## (100) HfO2 surface (P4_2/nmc), 3.5 Å thick film
DFT-PBE results
remark: doubtful: it includes the strain energy of another functional's geometry
specific surface energy: 0.9 J m⁻²